Computed values

| Compound | Space group | Functional | Result |
|---|---|---|---|
| GaNScTi2 | P4/mmm, no. 123 | r²SCAN | interband ε2 (0.5 eV) 30; interband ε2 (0.75 eV) 23; interband ε2 (1 eV) 21; interband ε2 (1.25 eV) 17; interband ε2 (1.5 eV) 13; interband ε2 (2 eV) 21 |
| Ag2HfZn3 | P6/mmm, no. 191 | r²SCAN | interband ε2 (3 eV) 9.6; interband ε2 (5 eV) 7.7 |
| AlSb2Zr5 | I4/mcm, no. 140 | r²SCAN | interband ε2 (0.5 eV) 72; interband ε2 (0.75 eV) 49; interband ε2 (1 eV) 32; interband ε2 (1.25 eV) 26; interband ε2 (1.5 eV) 22; interband ε2 (2 eV) 15 |
| CaCuSr3 | Pm-3m, no. 221 | r²SCAN | interband ε2 (0.5 eV) 35; interband ε2 (0.75 eV) 34; interband ε2 (1 eV) 25; interband ε2 (1.25 eV) 18; interband ε2 (1.5 eV) 14; interband ε2 (2 eV) 4.8 |
| Pt5Y4Zn | C2/m, no. 12 | r²SCAN | interband ε2 (0.5 eV) 84; interband ε2 (0.75 eV) 56; interband ε2 (1 eV) 36; interband ε2 (1.25 eV) 26; interband ε2 (1.5 eV) 21; interband ε2 (2 eV) 13 |
| Ca3In | P63/mmc | r²SCAN | interband ε2 (3 eV) 6.1; interband ε2 (5 eV) 5.3 |
| Ir3La4 | R-3m, no. 166 | r²SCAN | interband ε2 (0.5 eV) 60; interband ε2 (0.75 eV) 25; interband ε2 (1 eV) 15; interband ε2 (1.25 eV) 17; interband ε2 (1.5 eV) 31; interband ε2 (2 eV) 19 |
| Y6PtTe5 | C2/m | r2SCAN+rVV10 | interband ε2 (0.5 eV) 24; interband ε2 (0.75 eV) 18; interband ε2 (1 eV) 16; interband ε2 (1.25 eV) 13; interband ε2 (1.5 eV) 11; interband ε2 (2 eV) 6.1 |
| Se3Sn | P21/m, no. 11 | r2SCAN+rVV10 | interband ε2 (3 eV) 8.3; interband ε2 (5 eV) 7.6 |
| CaGa2Y2 | P4/mbm, no. 127 | r²SCAN | interband ε2 (0.5 eV) 38; interband ε2 (0.75 eV) 30; interband ε2 (1 eV) 30; interband ε2 (1.25 eV) 28; interband ε2 (1.5 eV) 25; interband ε2 (2 eV) 14 |
| GaMgZn4 | F-43m, no. 216 | r²SCAN | interband ε2 (0.5 eV) 133; interband ε2 (0.75 eV) 160; interband ε2 (1 eV) 96; interband ε2 (1.25 eV) 67; interband ε2 (1.5 eV) 45; interband ε2 (2 eV) 19 |
| PdPt4Zr | Cmcm, no. 63 | r²SCAN | interband ε2 (0.5 eV) 92; interband ε2 (0.75 eV) 60; interband ε2 (1 eV) 46; interband ε2 (1.25 eV) 38; interband ε2 (1.5 eV) 33; interband ε2 (2 eV) 25 |
| Ge4La3Mg7 | C2/m, no. 12 | r²SCAN | interband ε2 (0.5 eV) 46; interband ε2 (0.75 eV) 28; interband ε2 (1 eV) 33; interband ε2 (1.25 eV) 26; interband ε2 (1.5 eV) 25; interband ε2 (2 eV) 22 |
| Al2FeIr | Fm-3m, no. 225 | r²SCAN | interband ε2 (3 eV) 9.9; interband ε2 (5 eV) 6.4 |
| LaNiSi | I41md, no. 109 | r²SCAN | interband ε2 (0.5 eV) 70; interband ε2 (0.75 eV) 46; interband ε2 (1 eV) 45; interband ε2 (1.25 eV) 26; interband ε2 (1.5 eV) 17; interband ε2 (2 eV) 16 |
| GaIr2SnSr | P4/nmm, no. 129 | r²SCAN | interband ε2 (0.5 eV) 39; interband ε2 (0.75 eV) 53; interband ε2 (1 eV) 31; interband ε2 (1.25 eV) 23; interband ε2 (1.5 eV) 24; interband ε2 (2 eV) 18 |
| Au5Mg | C2/m, no. 12 | r²SCAN | interband ε2 (3 eV) 8.6; interband ε2 (5 eV) 4.5 |
| RhZr | Cmcm, no. 63 | r²SCAN | interband ε2 (0.5 eV) 65; interband ε2 (0.75 eV) 35; interband ε2 (1 eV) 23; interband ε2 (1.25 eV) 19; interband ε2 (1.5 eV) 20; interband ε2 (2 eV) 22 |
| Y5Ir4Zn | P4/mmm | r²SCAN | interband ε2 (3 eV) 8.5; interband ε2 (5 eV) 12 |
| AuC2GeZr4 | P-6m2, no. 187 | r²SCAN | interband ε2 (0.5 eV) 78; interband ε2 (0.75 eV) 46; interband ε2 (1 eV) 43; interband ε2 (1.25 eV) 24; interband ε2 (1.5 eV) 15; interband ε2 (2 eV) 14 |
| Hf3Ru2Ag | P4/mmm | r²SCAN | interband ε2 (0.5 eV) 31; interband ε2 (0.75 eV) 26; interband ε2 (1 eV) 35; interband ε2 (1.25 eV) 32; interband ε2 (1.5 eV) 24; interband ε2 (2 eV) 19 |
| Ag3Ba4 | R-3m, no. 166 | r²SCAN | interband ε2 (0.5 eV) 67; interband ε2 (0.75 eV) 29; interband ε2 (1 eV) 21; interband ε2 (1.25 eV) 11; interband ε2 (1.5 eV) 7.3; interband ε2 (2 eV) 3.0 |
| HfRuTi4 | C2/m, no. 12 | r²SCAN | interband ε2 (3 eV) 20; interband ε2 (5 eV) 11 |
| Ir2La3Rh7 | R-3m, no. 166 | r²SCAN | interband ε2 (3 eV) 17; interband ε2 (5 eV) 9.5 |